Calculated properties

formula; space group; system; method; remark; result
cubic MgNi3S4; P-43m; +4.5% shear deformation between [001] and [110]; DFT (PBEsol); -; "DOS near EF (about ±0.2 eV) 0.825 states/eV per atom; E(ε) − E(0) 2.266 meV per atom; shear stress τ 0.965 GPa"
Sc2MnAuC; P4/mmm; at 6 GPa; MACE-MPA-0 (machine-learned potential); "not the ground state; without LO-TO splitting"; highest phonon wavenumber at q = 0 (without LO–TO splitting) 616 cm^-1
trigonal In2Ga2Sb3As; P3m1; -; hybrid DFT (HSE06); -; wavenumber of the lowest-lying optical phonon at the Brillouin zone centre (negative if imaginary) 32.56 cm^-1
Be2Si2PSb3; C2; -; hybrid DFT (HSE06); -; wavenumber of the lowest-lying optical phonon at the Brillouin zone centre (negative if imaginary) 96.96 cm^-1
Au3Al2GaSe6; C2/m; -; DFT (PBEsol); -; "highest Γ-point phonon frequency of the simulation cell 341.9 cm^-1; energy of mixing ΔE_mix (reference states: AuAlSe2 and AuGaSe2, both in space group R-3m) 1.006 meV per atom"
beta-Al2TiO5; Cmcm; (100) biaxial strain, ε = +1.5%; DFT (r2SCAN); -; "E(ε) − E(0) 3.879 meV per atom; average in-plane stress (tensile positive) 3.933 GPa"
orthorhombic V2NiPt2Pd; Pmm2; -; HSE12; -; V/N 13.4 Å³ per atom
monoclinic Rb2CaThO4; P2/m; (010) biaxial strain, ε = +3.6%; PET-OMat-S (machine-learned potential); -; "E(ε) − E(0) 18.11 meV per atom; average in-plane stress (tensile positive) 4.017 GPa"
monoclinic Zn2Si2PAs3; C2; (001) biaxial strain, ε = +3%; DFT (PBEsol); -; wavenumber of the lowest-lying optical phonon at the Brillouin zone centre (negative if imaginary) 81.42 cm^-1
trigonal MgLaAu2Zn2; P-3m1; -; PET-OMat-S (machine-learned potential); without LO-TO splitting; highest phonon wavenumber at q = 0 (without LO–TO splitting) 201 cm^-1
tetragonal CaScTaCu2; I-4m2; -; PET-MAD-S 1.6 (machine-learned potential); doubtful: it relaxed to a cell whose proportions differ from the given one's by over 8%; "GH 27.98 GPa; polycrystalline Young's modulus (Hill) 74.97 GPa; elastic stiffness constant C11 104.1 GPa; elastic stiffness constant C12 60.81 GPa; elastic stiffness constant C13 61.65 GPa; elastic stiffness constant C33 130.0 GPa"
monoclinic KHS; P2_1/m; -; DFT (r2SCAN); -; K-site bond length averaged over the 10 nearest neighbours 3.210 Å